crystal, symmetry, theory, result, experiment
VF4 (vanadium(IV) fluoride), P21/c, r²SCAN+rVV10, density 3.50 g/cm³; energy above competing phases -38 meV/atom; cohesive energy 4.83 eV/atom, "density = 3.15 g/cm³ (293 K, pyknometry), cohesive energy = 4.63 eV per atom (heats of formation)"
KSnCl3, P21/m, r²SCAN+rVV10, density 2.96 g/cm³; cohesive energy 3.32 eV/atom, -